We ran r2SCAN ΔSCF on r2SCAN+rVV10 geometries on a Cl atom (in Cl5Si2; bonded to Si, and to Hf of the surface) of the adsorbed product of the step O-H* + Si2Cl6 → O-Si(SiCl3)Cl2* + HCl (SiCl3 = trichlorosilyl) on hydroxylated (001) face of monoclinic-phase HfO2 bearing 7.6 bridging OH groups per square nanometer (surface concentration Γ = 0.95 nm⁻²) (remark: its lab check passed, but had no case like this; the product may have lower forms) and found that its core-level Cl 2p3/2 binding energy (from the vacuum level of the adsorbate-free surface, calibrated to one measured line) is 204.66 eV.
We ran rev-vdW-DF2//r2SCAN+rVV10 on the reaction HF(g) → HF(surface, split or whole) on initially bare diamond(100), with symmetric dimers (2×1), after adsorbing 4.0 HF per nm² (cell area 1.01 nm²) (remark: r2SCAN+rVV10 missed its lab check on metals; r2SCAN+rVV10's magnetism here may be an artefact) and found that its mean reaction energy (from zero up to this coverage) is -3.08 eV and its mean reaction energy (from 1.0 per nm² up to this coverage) is -3.08 eV.
We ran RPBE//rev-vdW-DF2 on the reaction Ru(C6H6)(tmm)* → Ru(C6H6)* + tmm* on Ru(0001) precovered with 10.1 H per nm² (1.59 nm² cell, tmm: trimethylenemethane) (remark: the barrier may be too high, as the path starts above the reactants' lowest state; the search may have missed a lower arrangement of the layer; the path may rise further; any barrier to entering the layer is left out; only an estimate, as no saddle converged) and found that its energy of the transition state relative to the gas-phase reactant is 0.90 eV.
When the band of the rock of CH3 bonded to N (mixed with the antisymmetric deformation of CH3 bonded to N; Si-N stretch of N bonded to two C and Si; the highest in wavenumber of 4 such; one mode per cell) at the reacting site after the step Hf-O-H* + SiH(NMe2)3 → Hf-O-SiH(NMe2)2* + HNMe2 (earlier: HfCl4 binds at O-H and loses Cl as HCl, then H2O replaces the grafted group's Cl with OH, releasing HCl (three times)) on α-cristobalite SiO2(101) with 4.9 single silanols per nm² (1.6 nm² cell) is calculated with DFT (PBEsol) (remark: not checked against measurements; the product may have lower forms), the infrared intensity (per cell, field normal to the surface) is 0.1 km/mol.
We ran HSE06 hybrid DFT on a Na substitutional on Ca in CaF2 [Fm-3m] (total spin moment of 1 μB in the 0 charge state and 0 μB in the -1 charge state) (remark: from an extrapolated curve; such barriers missed their lab check, and real ones can be far lower) and found that its Marcus capture barrier (electron capture at charge 0) is 2.42 eV and its Marcus capture barrier (hole capture at charge -1) is 0.25 eV.
We ran HSE06 hybrid DFT on a Fe substitutional on Hf in HfSiO4 [I41/amd] (lowest-energy configuration for each charge state) (remark: the supercell may bias an open shell's anisotropy; not checked against measurements) and found that its slope of the formation energy with tensile biaxial strain in the (001) plane (charge -1, Fermi level at the valence band top) is 92 meV/% and its slope of the formation energy with tensile strain under uniaxial stress along [100] (charge -1, Fermi level at the valence band top) is 44 meV/%.
We ran r2SCAN meta-GGA on Ti at an Zr site in a-Zr41Si11N48 (averaged over the different sites) (remark: not checked against measurements; a learned potential made the glass; sites were chosen for an easy hop of the host's atom) and found that its binding energy to a neighbouring Zr vacancy (positive if they attract) is -0.15 eV, its barrier to hop into a neighbouring Zr vacancy is 1.77 eV and its activation energy of the vacancy hop relative to Zr's own (barrier difference less binding) is -0.05 eV.
When the band of the bend of CH bonded to two C (mixed with the C-C stretch of CH bonded to two C; bend of CH bonded to two C and Ru; the 3rd highest in wavenumber of 6 such; one mode per cell) at the reacting site after the step RuCp2 → Ru(C5H5)* + C5H5* on bare (111)-oriented Al (simulation cell of 1.1 nm²) is calculated with r2SCAN+rVV10 (remark: such values missed their lab check in r2SCAN+rVV10; the product may have lower forms), the harmonic wavenumber is 1077 cm-1.